DFT results

crystal  space group  system  functional  remark  result
defect chalcopyrite CdGa2Se4  -  Bi dopant on a Cd site, substituted fraction x = 1/5  PBE  -  net spin magnetization integrated over the cell 0.924 Bohr magnetons; highest spin moment of any atom 0.225 Bohr magnetons
minrecordite (CaZnC2O6)  -  Al dopant on a C site, substituted fraction x = 1/8  PW91  -  net spin magnetization integrated over the cell 1 Bohr magnetons; highest spin moment of any atom 0.147 Bohr magnetons
ordered Cd0.5Hg0.5Te  P3m1  neutral Cd-on-Te antisite (next to 1 Cd and 3 Hg), 36-atom simulation cell  PBE0  doubtful  net spin magnetization integrated over the cell 0.000 Bohr magnetons
In3GaAl2Sb6  P3m1  neutral In-site vacancy (site 1 of 3), 36-atom simulation cell  r2SCAN  doubtful: the moment doesn't fit the electron count, so bands are partly filled on this k-mesh  net spin magnetization integrated over the cell 0.556 Bohr magnetons; highest spin moment of any atom 0.062 Bohr magnetons
SnS2  -  As dopant on a S site in a sheet, substituted fraction x = 1/24  PBE  -  net spin magnetization integrated over the cell 1 Bohr magnetons; highest spin moment of any atom 0.208 Bohr magnetons
Na4Li2MnBrCl7  P4_2/mmc  mid pair  PBE  -  net spin magnetization integrated over the cell 10 Bohr magnetons; highest spin moment of any atom 4.378 Bohr magnetons; pair interaction energy E_int (negative values indicate attraction) -0.008 eV
CaCl2  Fm-3m  neutral Cl-site vacancy, 24-atom simulation cell  LAK  -  net spin magnetization integrated over the cell 1 Bohr magnetons; highest spin moment of any atom 0.035 Bohr magnetons
GeCu2O4  Fddd  Li dopant on a Cu site, substituted fraction x = 1/8  PBE+D3(BJ)+U  doubtful  net spin magnetization integrated over the cell 0.235 Bohr magnetons; highest spin moment of any atom 0.671 Bohr magnetons
YInGa2N4  I-4  Pb substituting for Y, 1 in 4  r2SCAN  doubtful  net spin magnetization integrated over the cell 0.374 Bohr magnetons; highest spin moment of any atom 0.059 Bohr magnetons
MgCd5Se6  P3m1  neutral Cd-site vacancy (site 1 of 5), 48-atom simulation cell  PBE  doubtful: the moment doesn't fit the electron count, so bands are partly filled on this k-mesh  net spin magnetization integrated over the cell 1.555 Bohr magnetons; highest spin moment of any atom 0.240 Bohr magnetons
Cd4Hg2S3Se3  P3m1  neutral Li interstitial, 36-atom cell  LAK  doubtful: the moment doesn't fit the electron count, so bands are partly filled on this k-mesh  net spin magnetization integrated over the cell 0.556 Bohr magnetons; highest spin moment of any atom 0.033 Bohr magnetons
calcite-type GaBO3  -  Cd dopant on a Ga site, substituted fraction x = 1/8  PBEsol  -  net spin magnetization integrated over the cell 1 Bohr magnetons; highest spin moment of any atom 0.074 Bohr magnetons
NbVO5  Pnma  Sn dopant on a vanadium site, substituted fraction x = 1/4  PBEsol  doubtful  net spin magnetization integrated over the cell 0.401 Bohr magnetons; highest spin moment of any atom 0.047 Bohr magnetons
ordered Ge1.5Si1.5N4  P-6  Al dopant on a Si site, substituted fraction x = 1/6  PBE  doubtful: the moment doesn't fit the electron count, so bands are partly filled on this k-mesh  net spin magnetization integrated over the cell 0.770 Bohr magnetons; highest spin moment of any atom 0.063 Bohr magnetons
In2GaAlN4  Pm  neutral Ga-site vacancy, 32-atom simulation cell  PBEsol  -  net spin magnetization integrated over the cell 3 Bohr magnetons; highest spin moment of any atom 0.718 Bohr magnetons
rutile TiO2  P42/mnm  neutral Ti vacancy, 24-atom cell  mBJ  -  net spin magnetization integrated over the cell 4 Bohr magnetons; highest spin moment of any atom 1.044 Bohr magnetons